compound & space group & system & method & remark & result \\
\hline
hexagonal Mg₃BaSe₄ & P6₃/mmc, #194 & - & MACE-MPA-0 (machine-learned potential) & - & wavenumber of the lowest-lying optical phonon at the Brillouin zone centre (negative if imaginary) 29.75 cm-1 \\
MgMnPd4Au2N2 & I4/mmm & - & PET-OMat-S (machine-learned potential) & not the ground state & wavenumber of the lowest-lying optical phonon at the Brillouin zone centre (negative if imaginary) 53.66 cm-1 \\
tetragonal AlIn₂Ir₃ & P4/mmm, #123 & +2.4% (001) biaxial strain & PBEsol & - & wavenumber of the lowest-lying optical phonon at the Brillouin zone centre (negative if imaginary) 63.10 cm-1 \\
hexagonal GaInO₃ & - & - & r2SCAN & - & wavenumber of the lowest-lying optical phonon at the Brillouin zone centre (negative if imaginary) 86.81 cm-1 \\
orthorhombic BrCl & Cmcm, #63 & - & r2SCAN+D3(BJ) & doubtful: it relaxed to a cell whose proportions differ from the given one's by over 8% & wavenumber of the lowest-lying optical phonon at the Brillouin zone centre (negative if imaginary) 26.54 cm-1 \\
hexagonal YHBrI & P6₃mc, #186 & at 1 gigapascals & rVV10 & - & wavenumber of the lowest-lying optical phonon at the Brillouin zone centre (negative if imaginary) 22.77 cm-1 \\
orthorhombic SnSiO₄ & P222₁, #17 & - & rigid-ion Morse (force field) & - & wavenumber of the lowest-lying optical phonon at the Brillouin zone centre (negative if imaginary) -77.49 cm-1 \\
orthorhombic Al₃CuRu₂ & Cmmm, #65 & at 2.5 gigapascals & PBEsol & - & wavenumber of the lowest-lying optical phonon at the Brillouin zone centre (negative if imaginary) 136.2 cm-1 \\
monoclinic TaLi₅O₅ & C2/m, #12 & - & r2SCAN & - & wavenumber of the lowest-lying optical phonon at the Brillouin zone centre (negative if imaginary) 113.8 cm-1 \\
K2NiF4-type Ca₂SiO₄ & I4/mmm, #139 & +2% (100) biaxial strain & BEEF-vdW & - & wavenumber of the lowest-lying optical phonon at the Brillouin zone centre (negative if imaginary) 174.6 cm-1 \\
monoclinic TlKTeSe₄ & Cm, #8 & +2.4% (001) biaxial strain & PBEsol & - & wavenumber of the lowest-lying optical phonon at the Brillouin zone centre (negative if imaginary) 32.19 cm-1 \\
tetragonal Bi₄SnAl₂Zn & I4̄2m, #121 & - & LDA & - & wavenumber of the lowest-lying optical phonon at the Brillouin zone centre (negative if imaginary) 33.18 cm-1 \\
cubic ZnAgYLa & F4̄3m, #216 & - & PET-MAD-S 1.6 (machine-learned potential) & - & wavenumber of the lowest-lying optical phonon at the Brillouin zone centre (negative if imaginary) 74.91 cm-1 \\
cubic AlRu₃ & Fm3̄m, #225 & lattice parameters set to Fe₃Al values & HSE06 & - & wavenumber of the lowest-lying optical phonon at the Brillouin zone centre (negative if imaginary) 245.6 cm-1 \\
monoclinic NiMg₂N₂ & C2/m, #12 & - & r2SCAN & - & wavenumber of the lowest-lying optical phonon at the Brillouin zone centre (negative if imaginary) 142.9 cm-1 \\
HfIn2Zn & I-4m2 & - & HSE06 & - & wavenumber of the lowest-lying optical phonon at the Brillouin zone centre (negative if imaginary) 53.94 cm-1 \\
monoclinic AlAg₂ & P2₁/m, #11 & - & PBEsol & - & wavenumber of the lowest-lying optical phonon at the Brillouin zone centre (negative if imaginary) 61.98 cm-1 \\
tetragonal GaCuBe₂Te₄ & I4̄2m, #121 & - & PBEsol & - & wavenumber of the lowest-lying optical phonon at the Brillouin zone centre (negative if imaginary) 73.26 cm-1; average electronic part of the relative permittivity 9.911; n_∞ (orientational average) 3.148 \\
tetragonal Bi₂Mg₂Sr & I4/mmm, #139 & -2% (001) biaxial strain & r2SCAN & - & wavenumber of the lowest-lying optical phonon at the Brillouin zone centre (negative if imaginary) 57.37 cm-1 \\
Ti4AlC2S & P-6m2 & - & PBEsol & - & wavenumber of the lowest-lying optical phonon at the Brillouin zone centre (negative if imaginary) 129.5 cm-1; ρ_ab (phonon-limited, 300 K) 14.85 μΩ cm; phonon-limited resistivity along the c axis at 300 K 31.57 μΩ cm; EPC constant λ 0.137; electron mean free path λ (300 K) 14.58 nm \\
hexagonal Mn₂N & P6₃/mmc, #194 & (0001) biaxial strain, ε_∥ = +3.6%, ε_⊥ = 0 & r2SCAN & - & wavenumber of the lowest-lying optical phonon at the Brillouin zone centre (negative if imaginary) 155.6 cm-1 \\
orthorhombic CuCOBr & Pmn2₁, #31 & - & PET-OMAD-S+D3(BJ) (machine-learned potential) & - & wavenumber of the lowest-lying optical phonon at the Brillouin zone centre (negative if imaginary) 56.59 cm-1 \\
tetragonal ZnPtGe₄N₄ & P4₂/mcm, #132 & - & PBEsol & doubtful: two programs disagree under PBEsol & wavenumber of the lowest-lying optical phonon at the Brillouin zone centre (negative if imaginary) -92.38 cm-1 \\
trigonal Ge₃Si₂C & P3m1, #156 & +1% (101̄0) biaxial strain & GFN1-xTB (tight binding) & - & wavenumber of the lowest-lying optical phonon at the Brillouin zone centre (negative if imaginary) 57.56 cm-1 \\